Formula  Space group  System  Theory  Remark  Result  experimental value
GaNbO4  F-43m  +1.5% uniaxial strain along [110], other dimensions held  r2SCAN meta-GGA  -  lowest zone-center optical phonon frequency (negative if imaginary) 62.43 cm⁻¹; average electronic part of the relative permittivity 2.355; long-wavelength refractive index n_∞ averaged over polarisation directions 1.534  -
TiZr₃S₈  R3̄m, No. 166  external pressure of 2 GPa  rVV10  -  lowest zone-center optical phonon frequency (negative if imaginary) 35.15 cm⁻¹  -
MgAl2Se4  I-42m  -  DFT (PBEsol)  -  long-wavelength refractive index n_∞ averaged over polarisation directions 2.399; optical anisotropy Δn (n_e − n_o) -0.088  -
CdPt₂La₂  C2/m, No. 12  -  DFT-LDA  -  DOS within ~0.4 eV of E_F 0.701 states/eV per atom  -
Al₃Ga₂N₅  R3m, No. 160  -  r2SCAN+D3(BJ)-ATM  doubtful: it includes the strain energy of another functional's geometry  formation energy per atom -1.26 eV/atom  -
Nb₂Ta₂Ti  C2/m, No. 12  -  HSE06 hybrid DFT  -  V/N 17.8 A^3/atom  -
GaAlIn₄Sc₆  I4/mmm, No. 139  -  rMS-RPBEl  -  V/N 21.6 A^3/atom  -
Ca2PdPtGa4Sn2  Amm2  -  r2SCAN meta-GGA  -  density ρ 7.033 g/cm3; average nearest-neighbour interatomic distance 2.698 Å; unit-cell parameter c 11.80 Å; avg. distance from Pd to its 5 NNs 2.555 Å; avg. distance from Pt to its 5 NNs 2.556 Å  -
HfSe2  Pca21  -  SCAN+rVV10  -  V/N 22.4 A^3/atom  -
AlInAuAgS₂Se₂  C2, No. 5  -  r2SCANh  -  calculated band gap 1.76 eV  -
Mn₂Sb  P4/nmm, No. 129  -  DFT (PBEsol)  not the ground state  DOS within ~0.2 eV of E_F 0.953 states/eV per atom; DOS spin polarization near E_F -3.13 %; maximum spin magnetic moment on a single atom 2.890 μB  ordered moment 3.87 μB (Cu2Sb type, for Mn, Mn II site)
SnVS₂Se₂  P3̄m1, No. 164  -2% (0001) biaxial strain  PBEsol+DMFT  -  largest long-lived d-shell local moment in the paramagnetic state 0.827 μB; max. d-shell μ_inst 1.970 μB; quasi-particle mass in units of the bare band mass 1.819  -